{"compound": "triclinic dimagnesium diborate", "method": "r2SCAN, quasi-harmonic to first order", "r²SCAN orientation-averaged coefficient of linear thermal expansion at 300 K [ppm/K]": 8.5, "mean α_L (r²SCAN, 300–1000 K) [ppm/K]": 10.4, "Grüneisen γ (300 K, r²SCAN)": 1.13, "r2SCAN thermal pressure coefficient at 300 K [MPa/K]": 2.98, "axial thermal expansivity along a at T = 300 K from r²SCAN [ppm/K]": 15.8, "r2SCAN lattice thermal expansion coefficient (1/b)(db/dT) at 300 K [ppm/K]": 1.6}
{"compound": "tetragonal BeZn2GeP2Se2", "space_group": "P-4m2", "method": "r2SCAN, quasi-harmonic to first order", "r²SCAN orientation-averaged coefficient of linear thermal expansion at 300 K [ppm/K]": 7.2, "mean α_L (r²SCAN, 300–1000 K) [ppm/K]": 8.2, "Grüneisen γ (300 K, r²SCAN)": 0.91, "r2SCAN thermal pressure coefficient at 300 K [MPa/K]": 1.66}